Calculated properties

Calculations on interstitial Hf in BN in F-43m (in the lowest form on its migration path) with r2SCAN (remark: not checked against measurements) yield a lowest principal value of the elastic dipole tensor for q = +2, E_F = E_VBM (positive = expansive) of 49.7 eV, a median eigenvalue of P_ij for q = +2 and E_F = E_v (positive = lattice expansion) of 60.0 eV and a largest principal elastic dipole component, q = +2, Fermi level referenced to and set at the VBM (positive sign for lattice dilation) of 89.1 eV. Calculations on a native nitrogen interstitial neighboring substitutional silicon on the gallium site in gallium nitride (minimum-energy configuration at every charge state) with DD-r2SCAN (remark: not checked against measurements) yield a lowest eigenvalue of the elastic dipole tensor in charge state 0 (positive for lattice expansion) of 3.0 eV, an intermediate principal elastic dipole component, charge 0 (sign convention: positive = expansive) of 7.2 eV and a maximum eigenvalue of the elastic dipole tensor P_ij for q = 0 (positive = expansive) of 15.6 eV.